- Ga4Se3S in P6_3mc: phonons at Γ and the response to a field (r²SCAN+rVV10) relative permittivity εr (static, AMSET input) 8.7, effective POP energy 34 meV
- HoGa in Cmcm, gap: HSE06, wavelength: 300, period: 100, width: 30, height: 150: r²SCAN, with independent particles Re(ñ) of the film at 300 nm 2.38, k (film, λ = 300 nm) 1.79
- CoMnGe4 in I4/m: r²SCAN E_form 0.04 eV per atom
- Ga2Cu2Ca in P4/nmm: r²SCAN modulus of elasticity in shear 28 GPa, elastic modulus (E) 75 GPa
- GeS2 in Ibam: r²SCAN+rVV10 E_form -0.36 eV per atom [expt.: GeS2 (phase not stated): formation enthalpy -125.4 kJ/mol (298 K)]
- TbPdCu4 in F-43m: isotropic Eliashberg theory in PBEsol isotropic Eliashberg Tc 0.0 K
- ZnSr3ON2 in P4/mmm: Boltzmann equation in r²SCAN Wigner coherence term as a fraction of the total lattice thermal conductivity at 300 K (r2SCAN, Boltzmann transport) 4.10 %, highest-to-lowest directional ratio of lattice thermal conductivity κl at 300 K obtained by solving the BTE with r2SCAN force constants 1.03, worst-direction phonon thermal conductivity kph at 300 K (Boltzmann transport, r2SCAN) 5.43 W/(m K), mean ratio of phonon line width to phonon frequency at 300 K (DFT-BTE, r2SCAN) 3.01 %, mean κ_lat at T = 300 K obtained by solving the phonon Boltzmann equation with r2SCAN force constants 5.54 W/(m K)
- Zn(N3)2 in C2: r²SCAN+rVV10 maximum acousto-optic figure of merit M2 for longitudinal waves 27.79 10⁻¹⁵ s³/kg, maximum Brillouin figure of merit n⁷p²/(ρv) 754 10⁻⁹ m² s/kg, mean refractive index change per unit pressure 27.84 10⁻³ per GPa